{"compound": "amorphous In-Ga-Zn oxide (In:Ga:Zn = 1:3:6)", "system": "O atom (bonded to 2 Ga and 1 Zn; 3.75 Å from the defect) at interstitial H (charge -1; as a hydroxyl; nearest metals Zn at 2.4 Å, Zn at 2.4 Å, Ga at 2.6 Å, In at 2.7 Å and Ga at 3.0 Å)", "method": "LAK on r2SCAN geometries", "remark": "such values missed their lab check; a learned potential made the glass; metals trap two of the electrons, and in HSE06 such forms are almost never as stable as charge +1; includes a lasting rearrangement of the glass", "quadrupole coupling C_Q of ¹⁷O [MHz]": 4.95}
{"compound": "non-crystalline Ga-Zn oxide of metal composition Ga:Zn = 5:1", "system": "O atom (bonded to 3 Ga; 3.59 Å from the defect) at interstitial H (charge +1; as a hydroxyl; nearest metals Ga at 2.3 Å, Ga at 2.5 Å, Zn at 2.6 Å, Ga at 2.6 Å and Zn at 3.1 Å)", "method": "DFT-r2SCAN", "remark": "such values missed their lab check; a learned potential made the glass", "quadrupole coupling C_Q of ¹⁷O [MHz]": -5.70, "field-gradient asymmetry η": 0.77}
{"compound": "non-crystalline In-Ga oxide of metal composition In:Ga = 2:1", "system": "O atom (bonded to 3 In and 1 Ga; 3.59 Å from the defect) at an O vacancy (charge +2; the missing O was bonded to 4 In; nearest metals In at 2.2 Å, In at 2.3 Å, In at 2.3 Å, In at 2.5 Å and In at 3.6 Å)", "method": "LAK on r2SCAN geometries", "remark": "such values missed their lab check; a learned potential made the glass", "quadrupole coupling C_Q of ¹⁷O [MHz]": 1.63}
{"compound": "a-In–Ga–Zn–O with cation ratio In:Ga:Zn = 2:1:3", "system": "O atom (bonded to 2 In and 2 Zn at 1.97 to 2.26 Å), quenched sample no. 5, free of defects", "method": "r2SCAN with semicore states", "remark": "such values missed their lab check; a learned potential made the glass", "quadrupole coupling C_Q of ¹⁷O [MHz]": 2.15}
{"compound": "amorphous In-Ga-Zn oxide (In:Ga:Zn = 2:1:1)", "system": "O atom (bonded to 1 In and 2 Ga; 3.27 Å from the defect) at interstitial H (charge -1; as a hydroxyl; nearest metals Ga at 2.4 Å, In at 2.5 Å, Ga at 2.7 Å, Zn at 2.7 Å and In at 2.7 Å)", "method": "DFT-r2SCAN", "remark": "such values missed their lab check; a learned potential made the glass; metals trap two of the electrons, and in HSE06 such forms are almost never as stable as charge +1; includes a lasting rearrangement of the glass", "quadrupole coupling C_Q of ¹⁷O [MHz]": 4.14, "field-gradient asymmetry η": 0.59}
{"compound": "a-In–Ga–Zn–O with cation ratio In:Ga:Zn = 1:2:1", "system": "O atom (bonded to 3 Ga at 1.80 to 1.94 Å), quenched sample no. 6, free of defects", "method": "LAK on r2SCAN geometries", "remark": "such values missed their lab check; a learned potential made the glass", "quadrupole coupling C_Q of ¹⁷O [MHz]": 4.66}
{"compound": "Ga₂O₃ (amorphous)", "system": "O atom (bonded to 3 Ga; 2.66 Å from the defect) at an O vacancy with one H 2.1 Å away (charge -1; as H on metal; the missing O was bonded to 3 Ga; the metals nearest to the vacant site are Ga at 1.4 Å, Ga at 1.6 Å, Ga at 2.2 Å, Ga at 3.2 Å and Ga at 3.6 Å)", "method": "LAK on r2SCAN geometries", "remark": "such values missed their lab check; a learned potential made the glass; metals trap two of the electrons", "quadrupole coupling C_Q of ¹⁷O [MHz]": 4.92}
{"compound": "non-crystalline Ga-Zn oxide of metal composition Ga:Zn = 1:1", "system": "O atom (bonded to 2 Ga and 1 Zn; 3.55 Å from the defect) at an O vacancy holding one H (charge +1; as H on metal; the missing O was bonded to 1 Ga and 2 Zn; nearest metals Zn at 1.6 Å, Zn at 1.9 Å, Ga at 2.8 Å, Ga at 3.2 Å and Ga at 3.4 Å)", "method": "DFT-r2SCAN", "remark": "such values missed their lab check; a learned potential made the glass; includes a lasting rearrangement of the glass", "quadrupole coupling C_Q of ¹⁷O [MHz]": 6.12, "field-gradient asymmetry η": 0.54}
{"compound": "non-crystalline In-Ga oxide of metal composition In:Ga = 1:5", "system": "O atom (bonded to 3 Ga; 3.08 Å from the defect) at interstitial H (charge -1; as a hydroxyl; nearest metals Ga at 2.2 Å, Ga at 2.4 Å, In at 2.7 Å, In at 3.0 Å and Ga at 3.2 Å)", "method": "HSE06 on r2SCAN geometries", "remark": "such values missed their lab check; a learned potential made the glass; metals trap two of the electrons, and in HSE06 such forms are almost never as stable as charge +1; includes a lasting rearrangement of the glass", "quadrupole coupling C_Q of ¹⁷O [MHz]": 6.34}
{"compound": "a-In–Ga–Zn–O with cation ratio In:Ga:Zn = 2:3:1", "system": "O atom (bonded to 1 In and 3 Ga; 3.85 Å from the defect) at interstitial H (charge -1; as a hydroxyl; nearest metals Zn at 2.3 Å, Ga at 2.5 Å, In at 2.7 Å, In at 3.0 Å and Ga at 3.1 Å)", "method": "HSE06 on r2SCAN geometries", "remark": "such values missed their lab check; a learned potential made the glass; it may ionize in a larger cell; metals trap two of the electrons, and in HSE06 such forms are almost never as stable as charge +1; includes a lasting rearrangement of the glass", "quadrupole coupling C_Q of ¹⁷O [MHz]": 4.04}
{"compound": "a-In–Ga–Zn–O with cation ratio In:Ga:Zn = 1:4:1", "system": "O atom (bonded to 3 Ga at 1.81 to 1.91 Å), quenched sample no. 8, free of defects", "method": "LAK on r2SCAN geometries", "remark": "such values missed their lab check; a learned potential made the glass", "quadrupole coupling C_Q of ¹⁷O [MHz]": 4.85}
{"compound": "amorphous In-Ga-Zn oxide (In:Ga:Zn = 3:2:1)", "system": "O atom (bonded to 2 Ga and 1 Zn; 2.74 Å from the defect) at an O vacancy (charge +2; the missing O was bonded to 1 In, 1 Ga and 1 Zn; nearest metals Ga at 2.2 Å, In at 2.5 Å, Zn at 2.6 Å, In at 3.1 Å and Ga at 3.5 Å)", "method": "DFT-r2SCAN", "remark": "such values missed their lab check; a learned potential made the glass; the sign means little, as η is near 1", "quadrupole coupling C_Q of ¹⁷O [MHz]": -5.48, "field-gradient asymmetry η": 0.94}
{"compound": "amorphous In-Zn oxide (In:Zn = 5:1)", "system": "O atom (bonded to 3 In at 2.02 to 2.04 Å), defect-free, quenched sample 7", "method": "LAK on r2SCAN geometries", "remark": "such values missed their lab check; a learned potential made the glass", "quadrupole coupling C_Q of ¹⁷O [MHz]": 5.27}
{"compound": "non-crystalline In-Ga oxide of metal composition In:Ga = 1:1", "system": "O atom (bonded to 1 In and 2 Ga; 3.05 Å from the defect) at interstitial H (charge -1; as a hydroxyl; nearest metals Ga at 2.6 Å, In at 2.7 Å, In at 2.9 Å, In at 2.9 Å and Ga at 2.9 Å)", "method": "LAK on r2SCAN geometries", "remark": "such values missed their lab check; a learned potential made the glass; metals trap two of the electrons, and in HSE06 such forms are almost never as stable as charge +1", "quadrupole coupling C_Q of ¹⁷O [MHz]": 4.50}
{"compound": "amorphous In-Zn oxide (In:Zn = 1:2)", "system": "O atom (neighbours Zn at 1.94 Å (which has 4 O), Zn at 1.98 Å (4 O), Zn at 2.02 Å (4 O), In at 2.13 Å (4 O); 2.59 Å from the defect) at an O vacancy holding two H (charge 0; as two H on metals; the missing O was bonded to 1 In and 3 Zn; nearest metals Zn at 1.8 Å, In at 1.8 Å, Zn at 2.2 Å, Zn at 2.7 Å and In at 3.2 Å)", "method": "LAK on r2SCAN geometries", "remark": "such values missed their lab check; a learned potential made the glass", "quadrupole coupling C_Q of ¹⁷O [MHz]": -3.14, "field-gradient asymmetry η": 0.41}
{"compound": "non-crystalline In-Zn oxide of metal composition In:Zn = 1:5", "system": "O atom (bonded to 1 In and 3 Zn; 2.56 Å from the defect) at interstitial H (charge -1; as H on metal; nearest metals Zn at 1.6 Å, In at 1.9 Å, Zn at 2.2 Å, Zn at 3.1 Å and In at 3.2 Å)", "method": "HSE06 on r2SCAN geometries", "remark": "such values missed their lab check; a learned potential made the glass; usually not the lowest form at this charge; includes a lasting rearrangement of the glass", "quadrupole coupling C_Q of ¹⁷O [MHz]": 1.87}